According to PBEsol, BaSrPb (P4/nmm) has a lowest optical phonon frequency at Γ (imaginary shown as negative) of 33.19 cm^-1.